DFT results

1. AcK2Se4Y (P2/m, #10): r2SCAN atomic volume 31.9 Å^3/atom